## ZrTiTa$_{4}$Mo$_{6}$ in C2/m, no. 12, at 7.5 GPa
EAM (force field) results
lowest optical phonon frequency at Γ (imaginary shown as negative): 82.21 1/cm